Simulation summary

ordered Sn0.4Ge0.6 (space group I4_1), neutral Ge antisite on the Sn site, Sn-rich limit, 30-atom supercell / TPSS (remark: doubtful: it includes the strain energy of another functional's geometry) / E_form: -0.2 eV
TcK3C4N4O2 (space group P-1), neutral K vacancy (4-fold site), 28-atom simulation cell, with respect to the elemental phases / GGA-PBEsol / E_form: 4.6 eV
Cr4InAuS8 (space group F-43m), neutral S vacancy (next to 3 Cr and 1 In), 28-atom simulation cell, with respect to the elemental phases / HSE (remark: doubtful: it includes the strain energy of another functional's geometry) / E_form: 2.7 eV
Au3Pd4Ti (space group I4/mmm), neutral Au antisite on the Ti site, 32-atom simulation cell, with respect to the elemental phases / HSE (remark: doubtful: it includes the strain energy of another functional's geometry) / E_form: 1.9 eV
Al3Cu2RhHf3 (space group P31m), neutral Al antisite on the Cu site, 54-atom simulation cell, with respect to the elemental phases / HSE (remark: doubtful: it includes the strain energy of another functional's geometry) / E_form: -0.6 eV
InPd6Mn (space group P4/mmm), neutral Pd antisite on the In site, 32-atom simulation cell, with respect to the elemental phases / r²SCAN / E_form: 1.8 eV
GeSi8C (space group Cm), neutral C vacancy, 60-atom simulation cell, with respect to the elemental phases / LDA (remark: doubtful: it includes the strain energy of another functional's geometry) / E_form: 0.9 eV
ordered In0.75Ga0.25N (space group I-42m), neutral interstitial H atom, 32-atom simulation cell, with respect to the elemental phases / HSE (remark: doubtful: it includes the strain energy of another functional's geometry) / E_form: 1.2 eV
WNb4TiC4 (space group P-1), neutral Nb vacancy (site 2 of 2), 30-atom simulation cell, with respect to the elemental phases / GGA-PBEsol / E_form: 4.3 eV
Zr3HfS7Se (space group P3m1), neutral Se antisite on the S site (site 3 of 7), 36-atom simulation cell, with respect to the elemental phases / HSE06+D3(BJ) (remark: doubtful: it includes the strain energy of another functional's geometry) / E_form: 0.4 eV
Mo3NbS2Se6 (space group Cm), neutral S antisite on the Se site (site 2 of 6), 24-atom simulation cell, with respect to the elemental phases / rev-vdW-DF2 / E_form: -0.5 eV
Al7P3As3Sb (space group Imm2), neutral Al vacancy (site 3 of 7), 28-atom cell, from the pure elements / GGA-PBEsol (remark: doubtful: the cell, or its vacuum, may be too small for this result) / E_form: 3.4 eV
Al2InYN4 (space group I-4), neutral N vacancy, 40-atom simulation cell, with respect to the elemental phases / mBEEF (remark: doubtful: it includes the strain energy of another functional's geometry) / E_form: 3.7 eV
Ca3TaNb3N8 (space group R-3m), neutral Ta-on-Nb antisite, 30-atom cell, from the pure elements / GGA-PBEsol / E_form: -0.3 eV
Ru2MoZr3Si3 (space group Cm), neutral Si antisite on the Ru site, 27-atom simulation cell, with respect to the elemental phases / optB86b-vdW (remark: doubtful: it includes the strain energy of another functional's geometry) / E_form: 1.5 eV
Fe4Co4Ni5 (space group I4/m), neutral Fe vacancy, 26-atom cell, from the pure elements / HSE (remark: doubtful: it includes the strain energy of another functional's geometry) / E_form: 1.6 eV